DFT results

formula, method, remark, result
pseudomorphic Co on monolayer h-BN, rev-vdW-DF2, the same calculation in r2SCAN+rVV10 missed its lab check on wetting, "film growth energy per atom for ML 1 with unstrained bulk metal as the reference (negative sign = wetting) 1.63 eV; per-atom energy of added monolayer 2 with the unstrained bulk metal as zero -0.29 eV; per-atom energy of added monolayer 3 with the unstrained bulk metal as zero 0.05 eV; excess surface energy of the monolayer-covered substrate over the bare substrate, bulk-metal reference 4.78 J m⁻²; Eb per atom at 1 ML vs. free atoms (positive = bound) 3.54 eV"
pseudomorphic Co film on Cu(100), r²SCAN+rVV10, "this method missed its lab check on wetting; the reference is hcp Co, though this method puts fcc lower", "film growth energy per atom for ML 1 with unstrained bulk metal as the reference (negative sign = wetting) 0.50 eV; per-atom energy of added monolayer 2 with the unstrained bulk metal as zero -0.10 eV; per-atom energy of added monolayer 3 with the unstrained bulk metal as zero -0.03 eV; excess surface energy of the monolayer-covered substrate over the bare substrate, bulk-metal reference 1.25 J m⁻²"
pseudomorphic Pb on Mg(0001), r²SCAN+rVV10, this method missed its lab check on wetting, "film growth energy per atom for ML 1 with unstrained bulk metal as the reference (negative sign = wetting) -0.03 eV; per-atom energy of added monolayer 2 with the unstrained bulk metal as zero 0.28 eV; per-atom energy of added monolayer 3 with the unstrained bulk metal as zero 0.13 eV; excess surface energy of the monolayer-covered substrate over the bare substrate, bulk-metal reference -0.06 J m⁻²; Eb per atom at 1 ML vs. free atoms (positive = bound) 3.13 eV; overlayer-to-subsurface energy difference per atom, E_sub − E_surf, for the first ML capped by one substrate layer 0.17 eV"
pseudomorphic Nb on Au(111), r²SCAN+rVV10, this method missed its lab check on wetting, "film growth energy per atom for ML 1 with unstrained bulk metal as the reference (negative sign = wetting) 0.79 eV; per-atom energy of added monolayer 2 with the unstrained bulk metal as zero -0.08 eV; per-atom energy of added monolayer 3 with the unstrained bulk metal as zero 0.12 eV; excess surface energy of the monolayer-covered substrate over the bare substrate, bulk-metal reference 1.73 J m⁻²; Eb per atom at 1 ML vs. free atoms (positive = bound) 5.97 eV; overlayer-to-subsurface energy difference per atom, E_sub − E_surf, for the first ML capped by one substrate layer -0.87 eV"
pseudomorphic Nb on Rh(110), rev-vdW-DF2, the same calculation in r2SCAN+rVV10 missed its lab check on wetting, "film growth energy per atom for ML 1 with unstrained bulk metal as the reference (negative sign = wetting) -0.60 eV; per-atom energy of added monolayer 2 with the unstrained bulk metal as zero 0.22 eV; per-atom energy of added monolayer 3 with the unstrained bulk metal as zero 0.20 eV; excess surface energy of the monolayer-covered substrate over the bare substrate, bulk-metal reference -0.94 J m⁻²; overlayer-to-subsurface energy difference per atom, E_sub − E_surf, for the first ML capped by one substrate layer -0.76 eV"
"pseudomorphic Ti on bare TiN(111), ending in Ti", r²SCAN+rVV10, this method missed its lab check on wetting; the slab's magnetism may be an artefact, "film growth energy per atom for ML 1 with unstrained bulk metal as the reference (negative sign = wetting) -0.18 eV; per-atom energy of added monolayer 2 with the unstrained bulk metal as zero 0.03 eV; per-atom energy of added monolayer 3 with the unstrained bulk metal as zero 0.04 eV; excess surface energy of the monolayer-covered substrate over the bare substrate, bulk-metal reference -0.36 J m⁻²; Eb per atom at 1 ML vs. free atoms (positive = bound) 5.05 eV"
pseudomorphic W on Au(110), GGA-PBEsol, the same calculation in r2SCAN+rVV10 missed its lab check on wetting, "film growth energy per atom for ML 1 with unstrained bulk metal as the reference (negative sign = wetting) 2.75 eV; per-atom energy of added monolayer 2 with the unstrained bulk metal as zero 0.03 eV; per-atom energy of added monolayer 3 with the unstrained bulk metal as zero -0.03 eV; excess surface energy of the monolayer-covered substrate over the bare substrate, bulk-metal reference 3.73 J m⁻²; Eb per atom at 1 ML vs. free atoms (positive = bound) 6.40 eV; overlayer-to-subsurface energy difference per atom, E_sub − E_surf, for the first ML capped by one substrate layer -1.21 eV"
pseudomorphic Co film on Ag(110), RPBE, the same calculation in r2SCAN+rVV10 missed its lab check on wetting, "film growth energy per atom for ML 1 with unstrained bulk metal as the reference (negative sign = wetting) 1.62 eV; excess surface energy of the monolayer-covered substrate over the bare substrate, bulk-metal reference 2.07 J m⁻²; Eb per atom at 1 ML vs. free atoms (positive = bound) 2.73 eV; overlayer-to-subsurface energy difference per atom, E_sub − E_surf, for the first ML capped by one substrate layer -0.21 eV"